DFT results

Within DFT (PBE), TaNb2Co3Ge2Si (Amm2, #38) is found to have a DOS spin polarization near E_F of -3.37 % and a largest atomic spin magnetic moment of 0.429 μ_B.
The (110) facet of Fe2Co2PtNi (P4/mmm, #123) (film thickness 6.1 Å) was studied in DFT (PBE) (remark: doubtful), where its DOS spin polarization near E_F equals -66.27 %.
The (001) facet of MoCrSi2 (P21, #4) (film thickness 4.7 Å) was studied in DFT (PBEsol), where its DOS spin polarization near E_F equals 7.21 %.
A thin (001)-oriented layer of Cu3Al2 (t_film ≈ 10 Å, surface ∥ parent {103}_tet, Co replacing the outermost Al) was studied in DFT-LDA, where its DOS spin polarization near E_F equals -47.94 % and its largest atomic spin magnetic moment equals 0.904 μ_B.
Within DFT (PBE), the (111) facet of bcc Fe (film thickness 7.3 Å) is found to have a DOS spin polarization near E_F of -4.74 % and a largest atomic spin magnetic moment of 2.787 μ_B.
Within DFT (PBE), the (110) facet of FeNi2 (I4/mmm, #139) (film thickness 5.3 Å) (remark: doubtful) is found to have a DOS spin polarization near E_F of -70.24 %.
Within DFT-LDA, Mn3S2Se (Immm) is found to have a DOS spin polarization near E_F of -30.48 % and a largest atomic spin magnetic moment of 3.312 μ_B.
Within DFT (PBEsol), Ti3Cr2N5 (C2/m) is found to have a DOS spin polarization near E_F of -3.53 % and a largest atomic spin magnetic moment of 1.978 μ_B.
A thin (110)-oriented layer of MnZnS2 (roughly 7 Å in thickness, a {100} face of the cubic parent, outermost manganese substituted with tin) was studied in r2SCAN meta-GGA (remark: doubtful), where its DOS spin polarization near E_F equals 60.12 %.
Ti3VO8 (Cmmm, #65) was studied in DFT-LDA (remark: doubtful: the average over energy may be far from the value at the Fermi level itself, and can even change the other way), where its DOS spin polarization near E_F equals 80.14 %.
The (110) facet of L10 MnGa (film thickness 11.5 Å) was studied in DFT (PBE) (remark: doubtful), where its DOS spin polarization near E_F equals -14.03 %.
spinel CdFe2O4 (Fd-3m) was studied in DFT (PBE), where its DOS spin polarization near E_F equals 2.88 % and its largest atomic spin magnetic moment equals 3.860 μ_B.
A Pt atom occupying a Co lattice site (Pt(Co)) (next to 6 Co, 3 Mo and 3 W) in ordered W0.25Mo0.75Co (P-6m2, #187) (doped with 25% platinum) was studied in DFT (PBEsol), where its DOS spin polarization near E_F equals -9.43 %.
Within DFT (PBEsol), the (010) facet of Fe3Co2 (Fmmm, #69) (film thickness 5.9 Å) is found to have a DOS spin polarization near E_F of -54.63 % and a largest atomic spin magnetic moment of 2.667 μ_B.
A neutral Ga vacancy (V(Ga)) in TbYGa4 (P6/mmm, #191) (supercell size: 24 atoms) was studied in DFT (PBEsol), where its DOS spin polarization near E_F equals -61.67 % and its largest atomic spin magnetic moment equals 5.909 μ_B.
As substituting for Si in Co2CrSi (Fm-3m) (1 in 8) was studied in DFT (PBE) (remark: doubtful: the average over energy may be far from the value at the Fermi level itself, and can even change the other way), where its DOS spin polarization near E_F equals 76.32 %.
SrPbRuFeO6 (F-43m, #216) was studied in DFT (PBE), where its DOS spin polarization near E_F equals 32.36 % and its largest atomic spin magnetic moment equals 3.729 μ_B.
The (001) facet of fcc Ni (film thickness 10.6 Å) was studied in r2SCAN meta-GGA, where its DOS spin polarization near E_F equals -77.21 % and its largest atomic spin magnetic moment equals 0.880 μ_B.
Mn2AsPO8 (Amm2, #38) was studied in DFT (PBE) (remark: doubtful: the average over energy may be far from the value at the Fermi level itself, and can even change the other way), where its DOS spin polarization near E_F equals 99.39 %.
inverse Heusler Mn2RuSi was studied in revTPSS (remark: doubtful: the average over energy may be far from the value at the Fermi level itself, and can even change the other way), where its DOS spin polarization near E_F equals 81.72 %.
The (111) facet of L12 Ni3Fe (film thickness 4.0 Å) was studied in WC (remark: doubtful), where its DOS spin polarization near E_F equals -73.99 %.
The (100) facet of La2NiS4 (I4/mmm, #139) (film thickness 9.4 Å) was studied in DFT (PBE) (remark: doubtful), where its DOS spin polarization near E_F equals -53.19 %.
A Fe atom occupying a Ni lattice site (Fe(Ni)) (site 3 of 3) in NiCu (P-6m2, #187) (doped with 20% iron) was studied in DFT (PBE), where its DOS spin polarization near E_F equals -46.88 % and its largest atomic spin magnetic moment equals 2.477 μ_B.
A Zn atom occupying an Au lattice site (Zn(Au)) in Ni7Au (Fm-3m, #225) (substituted fraction x = 1/4) was studied in DFT (PBEsol) (remark: doubtful), where its DOS spin polarization near E_F equals -57.18 % and its net spin magnetic moment per cell equals 14.54 μ_B.